First-principles data

rev-vdW-DF2//r2SCAN+rVV10 gives the reaction Mo(CO)6 → Mo(CO)5* + CO* at a full inhibitor layer of 1-hexyne (bound by BuCCH → C6H9* + ½ H2; 5.6 per nm²) on clean TiN(100) (surface cell area 1.78 nm²) (remark: not checked against measurements; from a constrained structure, not a true saddle; the inhibitors move aside, over an unknown barrier) an apparent activation energy relative to the separated reactants of 4.01 eV and a ΔE_TS, inhibited minus uninhibited surface, each at its best site of 4.58 eV.
ωB97M-V//r2SCAN+rVV10 predicts that the reaction O-[C2H6ClSi]* + Hf(NMe2)4 → O-Hf(NMe2)3* + [C2H6ClSi]NMe2 (Hf(NMe2)4 = tetrakis(dimethylamido)hafnium) at a full inhibitor layer of dichlorodimethylsilane (bound by SiMe2Cl2 + H* → SiC2H6Cl* + HCl; 3.3 per nm²) on amorphous HfO2 with 6.7 OH per nm² (1.19 nm² cell) (remark: not checked against measurements; a higher saddle may lie on the way; an unconfirmed saddle; one patch of a glass that a learned potential made) has an apparent activation energy relative to the separated reactants of 0.79 eV and an activation energy E_a referenced to the adsorbed state of 1.71 eV.
rev-vdW-DF2//r2SCAN+rVV10 gives the reaction Hf(NMe2)4 → Hf(NMe2)3* + NMe2* (Hf(NMe2)4 = tetrakis(dimethylamido)hafnium) at a full inhibitor layer of aniline (bound by aniline → C6H6N* + ½ H2; 3.5 per nm²), less one molecule per cell, on (2×1)-O/W(110) with 1/2 ML of O at 3-fold sites (surface cell area 1.70 nm²) (remark: not checked against measurements; from a constrained structure, not a true saddle) an apparent activation energy relative to the separated reactants of 0.28 eV and an activation energy E_a referenced to the adsorbed state of 1.18 eV.
rev-vdW-DF2//r2SCAN+rVV10 gives the reaction HfCl4 → HfCl3* + Cl* at a full inhibitor layer of aniline (bound by aniline → C6H6N* + ½ H2; 3.7 per nm²) on bare Cu(110) surface (surface cell area 1.08 nm²) (remark: not checked against measurements; from a constrained structure, not a true saddle; the inhibitors move aside, over an unknown barrier) an apparent activation energy relative to the separated reactants of 0.42 eV, an activation energy E_a referenced to the adsorbed state of 0.90 eV and a ΔE_TS, inhibited minus uninhibited surface, each at its best site of 1.64 eV.
optB88-vdW//r2SCAN+rVV10 predicts that the reaction Hf(NMe2)4 → C8H23HfN4* + H* (by C-H scission, on the surface's metal atoms; Hf(NMe2)4 = tetrakis(dimethylamido)hafnium) at a full inhibitor layer of (dimethylamino)trimethylsilane (bound by SiMe3(NMe2) → SiC3H9* + C2H6N*; 1.1 per nm²) on (2×2)-O/Ru(0001) with 1/4 ML of O at hcp sites (surface cell area 1.76 nm²) (remark: not checked against measurements; the inhibitors move aside, over an unknown barrier) has an apparent activation energy relative to the separated reactants of -0.07 eV, an activation energy E_a referenced to the adsorbed state of 1.10 eV, a ΔE_TS, inhibited minus uninhibited surface, each at its best site of 1.99 eV and a reaction energy before product desorption, relative to the separated reactants of -1.15 eV.
HSE06-D3(BJ)//r2SCAN+rVV10 gives the reaction O-H* + RuO4 → O-RuO3(OH)* at a full inhibitor layer of (dimethylamino)dimethyl(octyl)silane (bound by SiMe2(nOct)(NMe2) + H* → SiC10H23* + C2H7N; 2.8 per nm²) on amorphous SiO2 with 4.1×10¹⁴ OH/cm² (surface cell area 1.45 nm²) (remark: not checked against measurements; an unconfirmed saddle; one patch of a glass that a learned potential made; the slab has a lower form) an apparent activation energy relative to the separated reactants of 1.52 eV, an activation energy E_a referenced to the adsorbed state of 2.15 eV and a ΔE_TS, inhibited minus uninhibited surface, each at its best site of 0.72 eV.